compound; system; method; remark; result
the aqueous cleavage of the Hf-N bond of HfF3-NH2 (a cluster model of the oxidised surface of a nitride of Hf) by acid hydrolysis with H3O⁺; 3 further explicit waters, etchant at 1 mol/L, hydrolysis; LC-ωPBE-D3(BJ)/SMD//B3LYP-D4; "this method missed its lab check; the metal has fewer neighbors than in many solids, so may react far more easily than its film; the metal may hold too few waters; ωB97M-V's barriers on metals are below measured ones"; "Gibbs energy barrier at 25 °C (largest rise from the reactants or any minimum reached first) 48.3 kJ/mol; log10 of the Eyring rate per bond in s⁻¹ (25 °C, 1 mol/L of etchant) 4.3"
the aqueous cleavage of the Si-Si bond of SiF3-SiH3 (a cluster model of silicon) by water (helped by NH3); 3 further explicit waters, etchant at 1 mol/L, associative path; LC-ωPBE-D3(BJ)/SMD//B3LYP-D4; this method missed its lab check; "Gibbs energy barrier at 25 °C (largest rise from the reactants or any minimum reached first) 91.1 kJ/mol; log10 of the Eyring rate per bond in s⁻¹ (25 °C, 1 mol/L of etchant) -3.2"
NH2O⁻ attack on Si(SiH3)(OH)2-H (a cluster representing silicon) with Si–H cleavage in water; 3 additional explicit water molecules, 1 M etchant, associative mechanism; DLPNO-CCSD(T)/CBS//B3LYP-D4 plus ωB97M-V/SMD solvation; "this method missed its lab check; a lower path may exist"; "Gibbs energy barrier at 25 °C (largest rise from the reactants or any minimum reached first) 76.4 kJ/mol; log10 of the Eyring rate per bond in s⁻¹ (25 °C, 1 mol/L of etchant) -0.6"
Si(OH)3-Ge(SiH3)3 + H2O2 reaction in water (Si–Ge bond oxidation, cluster model of SiGe); reactants plus 3 explicit H2O, etchant conc. 1 M, multistep oxidative route; LC-ωPBE-D3(BJ)/SMD//B3LYP-D4; "this method missed its lab check; ωB97M-V's barriers for Ge and SiGe are far above those from measured etch rates"; "Gibbs energy barrier at 25 °C (largest rise from the reactants or any minimum reached first) 105.0 kJ/mol; log10 of the Eyring rate per bond in s⁻¹ (25 °C, 1 mol/L of etchant) -5.6"
HCl attack on an Al(OH)F(H2O)-NHAl(OH)2(H2O) cluster representing AlN with Al–N bond rupture in aqueous medium; pathway with the new ligand coordinating to the metal first, 3 additional explicit waters, preformed etchant complex at 1 mol/L; r²SCAN-D4/SMD//B3LYP-D4; "this method missed its lab check; the metal has fewer neighbors than in many solids, so may react far more easily than its film; the metal may hold too few waters; ωB97M-V's barriers on metals are below measured ones; forms with a further bridge, which can be much lower, were left out"; "Gibbs energy barrier at 25 °C (largest rise from the reactants or any minimum reached first) 84.2 kJ/mol; log10 of the Eyring rate per bond in s⁻¹ (25 °C, 1 mol/L of preassociated etchant) -2.0"
HF attack on a Ga(NH2)2(NH3)-NHGa(NH2)2(NH3) cluster representing GaN with Ga–N bond rupture in aqueous medium; 3 additional explicit water molecules, 1 M etchant, pathway in which the metal first binds the incoming group; r²SCAN-D4/SMD//B3LYP-D4; "this method missed its lab check; the metal has fewer neighbors than in many solids, so may react far more easily than its film; the metal may hold too few waters; ωB97M-V's barriers on metals are below measured ones; forms with a further bridge, which can be much lower, were left out"; "Gibbs energy barrier at 25 °C (largest rise from the reactants or any minimum reached first) 61.3 kJ/mol; log10 of the Eyring rate per bond in s⁻¹ (25 °C, 1 mol/L of etchant) 2.1"
reaction of SiF3-SiH3 with H2O2/NH3 in water (Si-Si bond oxidation, silicon cluster model); 3 additional explicit water molecules, 1 M preassociated etchant, stepwise oxidation; ωB97M-V/C-PCM//B3LYP-D4; "this method missed its lab check; a deeper minimum may come first, from which it would be higher"; "Gibbs energy barrier at 25 °C (largest rise from the reactants or any minimum reached first) 37.7 kJ/mol; log10 of the Eyring rate per bond in s⁻¹ (25 °C, 1 mol/L of preassociated etchant) 6.2"
aqueous Si-P hydrolysis of the model cluster SiF3-PH2 (representing phosphorus-doped Si); associative route in pure H₂O, 3 explicit waters in addition to the reactants; PBE0-D3(BJ)/SMD//B3LYP-D4; this method missed its lab check; "Gibbs energy barrier at 25 °C (largest rise from the reactants or any minimum reached first) 34.7 kJ/mol; log10 of the Eyring rate per bond in s⁻¹ (25 °C, in pure water) 6.7"
reaction in which the F⁻ anion splits the Si–O bond of SiF3–OTi(OH)3 (a cluster model of titanium silicate) in water; 3 additional explicit water molecules, 1 M etchant, associative mechanism; ωB97M-V/C-PCM//B3LYP-D4; "this method missed its lab check; the metal has fewer neighbors than in many solids, so may react far more easily than its film; the metal may hold too few waters; forms with a further bridge, which can be much lower, were left out"; "Gibbs energy barrier at 25 °C (largest rise from the reactants or any minimum reached first) 49.3 kJ/mol; log10 of the Eyring rate per bond in s⁻¹ (25 °C, 1 mol/L of etchant) 4.2"
aqueous cleavage of the Si-Sb bond of Si(OH)3-SbH2 (a cluster model of antimony-doped silicon) by water; associative route in pure H₂O, 3 explicit waters in addition to the reactants; LC-ωPBE-D3(BJ)/SMD//B3LYP-D4; this method missed its lab check; "Gibbs energy barrier at 25 °C (largest rise from the reactants or any minimum reached first) 68.5 kJ/mol; log10 of the Eyring rate per bond in s⁻¹ (25 °C, in pure water) 0.8"
the aqueous cleavage of the Si-Si bond of SiH(SiH3)2-SiH3 (a cluster model of silicon) by F⁻; 3 further explicit waters, etchant at 1 mol/L, associative path; PBE0-D3(BJ)/SMD//B3LYP-D4; this method missed its lab check; "Gibbs energy barrier at 25 °C (largest rise from the reactants or any minimum reached first) 120.0 kJ/mol; log10 of the Eyring rate per bond in s⁻¹ (25 °C, 1 mol/L of etchant) -8.2"
aqueous cleavage of the Si-Si bond of Si(OH)-Si at a corner of a ten-atom cage cut from silicon and capped with H, as on a (111) face (a cluster model of silicon) by water (helped by NH3); reactants plus 3 explicit H2O, etchant conc. 1 M, direct non-adduct route; ωB97M-V/C-PCM//B3LYP-D4; this method missed its lab check; "Gibbs energy barrier at 25 °C (largest rise from the reactants or any minimum reached first) 59.4 kJ/mol; log10 of the Eyring rate per bond in s⁻¹ (25 °C, 1 mol/L of etchant) 2.4"
Si-O scission of Si(C(CH3)3)(OH)2-OSiH3 by H3PO4, aqueous phase, low-k or silane-monolayer cluster model; 3 additional explicit water molecules, 1 M etchant, associative mechanism; LC-ωPBE-D3(BJ)/SMD//B3LYP-D4; this method missed its lab check; "Gibbs energy barrier at 25 °C (largest rise from the reactants or any minimum reached first) 98.6 kJ/mol; log10 of the Eyring rate per bond in s⁻¹ (25 °C, 1 mol/L of etchant) -4.5"
aqueous cleavage of the Zn-O bond of Zn(OH)(H2O)2-OZn(OH)(H2O)2 (a cluster model of an oxide of In, Ga, Zn or Sn, such as IGZO or ITO) by two HF; pathway with the new ligand coordinating to the metal first, 3 additional explicit waters, preformed etchant complex at 1 mol/L; ωB97M-V/C-PCM//B3LYP-D4; "this method missed its lab check; the metal has fewer neighbors than in many solids, so may react far more easily than its film; the metal may hold too few waters; ωB97M-V's barriers on metals are below measured ones; forms with a further bridge, which can be much lower, were left out"; "Gibbs energy barrier at 25 °C (largest rise from the reactants or any minimum reached first) 47.7 kJ/mol; log10 of the Eyring rate per bond in s⁻¹ (25 °C, 1 mol/L of preassociated etchant) 4.4"
aqueous-phase reaction of HF2⁻ with Si(SiH3)(OH)2-SiH3 (Si cluster model) that breaks the Si-Si bond; 1 explicit waters beyond the reactants, c(etchant) = 1 mol/L, associative; PBE0-D3(BJ)/SMD//B3LYP-D4; "this method missed its lab check; with so few waters the barrier may be far off"; "Gibbs energy barrier at 25 °C (largest rise from the reactants or any minimum reached first) 58.5 kJ/mol; log10 of the Eyring rate per bond in s⁻¹ (25 °C, 1 mol/L of etchant) 2.5"
the aqueous oxidation of the Zn-S bond of Zn(OH)(H2O)2-SH (a cluster model of ZnS) by H2O2; 3 further explicit waters, etchant at 1 mol/L, an alternative to the lowest path found, multistep oxidation; LC-ωPBE-D3(BJ)/SMD//B3LYP-D4; "this method missed its lab check; the metal has fewer neighbors than in many solids, so may react far more easily than its film; the metal may hold too few waters; ωB97M-V's barriers on metals are below measured ones"; Gibbs energy barrier at 25 °C (largest rise from the reactants or any minimum reached first) 149.3 kJ/mol
the aqueous oxidation of the Si-Si bond of SiH(OH)-Si on an edge of a ten-atom cage cut from silicon and capped with H, as on a (100) face (a cluster model of silicon) by H2O2 with F⁻; 3 further explicit waters, etchant at 1 mol/L, its parts already together, multistep oxidation; PBE0-D3(BJ)/SMD//B3LYP-D4; this method missed its lab check; "Gibbs energy barrier at 25 °C (largest rise from the reactants or any minimum reached first) 61.7 kJ/mol; log10 of the Eyring rate per bond in s⁻¹ (25 °C, 1 mol/L of preassociated etchant) 2.0"
water-induced Ti–O bond scission in aqueous Ti(OH)3-OTi(OH)3 (a molecular model of TiO2); hydrolysis in pure H₂O, 6 explicit waters in addition to the reactants; r²SCAN-D4/SMD//B3LYP-D4; "this method missed its lab check; the metal has fewer neighbors than in many solids, so may react far more easily than its film; the metal may hold too few waters; ωB97M-V's barriers on metals are below measured ones; forms with a further bridge, which can be much lower, were left out"; "Gibbs energy barrier at 25 °C (largest rise from the reactants or any minimum reached first) 33.5 kJ/mol; log10 of the Eyring rate per bond in s⁻¹ (25 °C, in pure water) 6.9"
OH⁻ attack on a Ge(OH)3-OGe(OH)3 cluster representing GeO2 with Ge–O bond rupture in aqueous medium; 2 additional explicit water molecules, 1 M etchant, associative mechanism; ωB97M-V/SMD//B3LYP-D4; this method missed its lab check; "Gibbs energy barrier at 25 °C (largest rise from the reactants or any minimum reached first) 33.2 kJ/mol; log10 of the Eyring rate per bond in s⁻¹ (25 °C, 1 mol/L of etchant) 7.0"
Si–Si bond-breaking reaction in H2O solution between the NH2O⁻ anion and an edge SiH2-Si unit of the H-saturated Si10 cage representing a silicon (100) facet; 3 additional explicit water molecules, 1 M etchant, associative mechanism; PBE0-D3(BJ)/SMD//B3LYP-D4; this method missed its lab check; "Gibbs energy barrier at 25 °C (largest rise from the reactants or any minimum reached first) 59.2 kJ/mol; log10 of the Eyring rate per bond in s⁻¹ (25 °C, 1 mol/L of etchant) 2.4"
wet-etch step in which aqueous HF2⁻ and NH4⁺ together break the Si-Ge bond of the SiGe model SiH(GeH3)(OH)-GeH3; microsolvated by 3 additional H2O, c(preassociated etchant) = 1 mol/L, associative path; ωB97M-V/C-PCM//B3LYP-D4; "this method missed its lab check; ωB97M-V's barriers for Ge and SiGe are far above those from measured etch rates"; "Gibbs energy barrier at 25 °C (largest rise from the reactants or any minimum reached first) 67.4 kJ/mol; log10 of the Eyring rate per bond in s⁻¹ (25 °C, 1 mol/L of preassociated etchant) 1.0"
H3PO4 attack on a SiF3-NHSi(CH3)3 cluster representing SiCN with Si–N bond rupture in aqueous medium; 3 additional explicit water molecules, 1 M etchant, associative mechanism; ωB97M-V/SMD//B3LYP-D4; "this method missed its lab check; rough, as its top isn't a saddle; ωB97M-V's Si-N barriers are far below those from measured etch rates"; "Gibbs energy barrier at 25 °C (largest rise from the reactants or any minimum reached first) 63.5 kJ/mol; log10 of the Eyring rate per bond in s⁻¹ (25 °C, 1 mol/L of etchant) 1.7"
wet-etch step in which HF, with H3O⁺ present, breaks the Si-Si bond of Si(OH)F-Si on an edge of a ten-atom silicon cluster terminated by H (cluster model of the (100) Si face), in aqueous solution; associative mechanism, not the lowest pathway located, 3 additional explicit waters, preformed etchant complex at 1 mol/L; ωB97M-V/C-PCM//B3LYP-D4; this method missed its lab check; Gibbs energy barrier at 25 °C (largest rise from the reactants or any minimum reached first) 114.1 kJ/mol
reaction Ge(GeH3)(OH)2-GeH3 + OH⁻ (Ge-Ge cleavage, aqueous, Ge cluster model); 1 explicit waters beyond the reactants, c(etchant) = 1 mol/L, associative; LC-ωPBE-D3(BJ)/SMD//B3LYP-D4; "this method missed its lab check; with so few waters the barrier may be far off; ωB97M-V's barriers for Ge and SiGe are far above those from measured etch rates"; "Gibbs energy barrier at 25 °C (largest rise from the reactants or any minimum reached first) 64.9 kJ/mol; log10 of the Eyring rate per bond in s⁻¹ (25 °C, 1 mol/L of etchant) 1.4"